Calculated properties

TaIrCoAl in R3m, Cd substituting for Al, 1 in 8 | HSE06 hybrid DFT (remark: doubtful: it includes the strain energy of another functional's geometry) | substitutional energy 2.80 eV
B4 Y1 in P4/mbm, O substituting for B (site 1 of 3), substitution level 1/32 | GGA-PBEsol | substitutional energy 1.19 eV
Ag1 Mo5 Nb1 Pt1 in Pmm2, In substituting for Ag, substitution level 1/4 | HSE06 hybrid DFT | substitutional energy -1.24 eV
La2 Sn2 Sr1 in P4/mbm, Sb substituting for Sn, substitution level 1/12 | r2SCAN meta-GGA | substitutional energy -1.03 eV
Si1 Zr2 in I4/mcm, Sb substituting for Si, substitution level 1/8 | GGA-PBEsol | substitutional energy 0.63 eV
Cd4 Se1 Te6 Zn3 in R3m, P substituting for Te (site 3 of 6), substitution level 1/18 | PET-OMat-S (machine-learned potential) | substitutional energy 0.97 eV
Os1 Si2 in Cmce, Rh substituting for Os (site 2 of 2), substitution level 1/8 | r²SCAN+rVV10 (remark: doubtful: it includes the strain energy of another functional's geometry) | substitutional energy 0.62 eV
Al3 Ga4 In1 Sb8 in R3m, Pb substituting for Ga (site 4 of 4), substitution level 1/16 | HSE06 hybrid DFT | substitutional energy 1.44 eV
chalcopyrite-type CuPN₂, Hf substituting for Cu, substitution level 1/10 | GGA-PBEsol | substitutional energy 2.61 eV
Co1 Ta2 in I4/mcm, Cr substituting for Co, substitution level 1/8 | OFR2 (remark: doubtful: it includes the strain energy of another functional's geometry) | substitutional energy 1.63 eV
rock-salt SnSe in Fm-3m, Zn substituting for Sn, 1 in 16 | AM05 | substitutional energy 0.32 eV
Cu10 Sr1 Zr1 in Pmmm, Pd substituting for Cu (site 2 of 5), substitution level 1/20 | r²SCAN+SOC | substitutional energy -0.96 eV
As1 Sc1 in P6₃/mmc, Ti substituting for Sc, substitution level 1/16 | r2SCAN meta-GGA | substitutional energy 1.26 eV
Al1 Cr3 Hf2 in R3̄m, Zn substituting for Al, substitution level 1/4 | r2SCAN meta-GGA | substitutional energy 0.69 eV
Cu2SiS3 in Cmc21, Sb substituting for Cu, 1 in 12 | DFT-LDA (remark: doubtful: it includes the strain energy of another functional's geometry) | substitutional energy 2.88 eV
Ge1 Se1 Sn2 Te2 in P3m1, P substituting for Se (next to 6 Sn), substitution level 1/6 | PET-OMat-S (machine-learned potential) | substitutional energy 0.90 eV
Mo1 Nb1 S3 Se1 in P1, I substituting for Se, substitution level 1/6 | MS-PBEl (remark: doubtful: it includes the strain energy of another functional's geometry) | substitutional energy 0.19 eV
Al1 As4 In3 in Cm, Ti substituting for Al (site 2 of 2), substitution level 1/6 | PET-OMat-S (machine-learned potential) | substitutional energy 0.49 eV
Ge1 S2 in Pc, B substituting for Ge (site 5 of 6), substitution level 1/12 | GGA-PBEsol | substitutional energy 0.87 eV
Ca2 Pt3 Si4 Ti1 in C222, Co substituting for Pt (4-fold site), substitution level 1/9 | HSE06 hybrid DFT | substitutional energy 2.83 eV
Ag2 O4 Si1 Zn1 in Pc, Ni substituting for Si, substitution level 1/4 | HSE06 hybrid DFT | substitutional energy 8.19 eV
Au5 Ta1 in Amm2, Hf substituting for Ta, substitution level 1/6 | WC (remark: doubtful: it includes the strain energy of another functional's geometry) | substitutional energy -1.39 eV
TlSe-type InGaTe2 in I4/mcm, Ta substituting for In, 1 in 8 | r2SCAN meta-GGA (remark: doubtful: the cell's symmetry or starting geometry may have kept it from a lower structure) | substitutional energy 4.16 eV
TiPt5P in P4/mmm, Te substituting for P, 1 in 4 | SG4 | substitutional energy 2.75 eV
P2 Pd1 Rh1 Sr1 in I4̄m2, Li substituting for Pd, substitution level 1/5 | r2SCAN meta-GGA | substitutional energy -0.38 eV
W3Mo2S7Se3 in Cm, P substituting for S (site 5 of 7), 1 in 14 | OFR2 (remark: doubtful: it includes the strain energy of another functional's geometry) | substitutional energy 1.81 eV
Au1 Bi1 Ni1 in F4̄3m, Al substituting for Ni, substitution level 1/8 | BLYP (remark: doubtful: it includes the strain energy of another functional's geometry) | substitutional energy -0.70 eV
wurtzite InN in P6₃mc, F substituting for N, substitution level 1/18 | r2SCAN meta-GGA (remark: doubtful) | substitutional energy -1.78 eV
Ag2 Cu1 in P3̄m1, Au substituting for Ag (site 2 of 3), substitution level 1/24 | GGA-PBEsol | substitutional energy -0.18 eV
tetragonal SrTiO₃ in I4/mcm, S substituting for O (6-fold site), substitution level 1/24 | HSE06 hybrid DFT | substitutional energy 4.37 eV
zinc-blende InAs in F-43m, Ti substituting for In, 1 in 16 | SOGGA (remark: doubtful: it includes the strain energy of another functional's geometry) | substitutional energy 0.43 eV
Ir2 Si2 Y1 in Cmme, Hf substituting for Y, substitution level 1/6 | PET-MAD-S 1.6 (machine-learned potential) | substitutional energy 1.18 eV